First-principles data

rVV10 predicts that a sheet of MnSeTe has a ΔEf of -0.18 eV atom⁻¹.
DFT (r2SCAN) predicts that monoclinic ZnCdTaN3 (Cm) (SL with (m, n) = (2, 2)) has an electron effective mass of 0.63 m_e.